{"compound": "NaLiBa2Nb4O12", "space_group": "No. 139", "method": "PBEsol+DMFT", "maximum PM-phase persistent d-shell moment [μB]": 0.100, "largest instantaneous d-shell magnetic moment [μB]": 1.423, "mass enhancement factor": 1.147}
{"compound": "A15 Ti3Pd", "system": "Ag_Pd, 1/8 substitution", "method": "optPBE-vdW", "energy of substitution [eV]": 1.4}